- α-cristobalite SiO2(101) surface with 4.9 single silanol groups per nm², band of the skeletal bend at CH bonded to two C and Hf (the lower in wavenumber of 2 such; 4 modes per cell) at the reacting site after the step O-H* + HfCp2Me2 → O-Hf(C5H5)2Me* + CH4, slab model with a cell area of 1.6 nm²: DFT (PBEsol) (remark: such values missed their lab check in r2SCAN+rVV10; the product may have lower forms) ω_harm (intensity-weighted mean) 610 cm^-1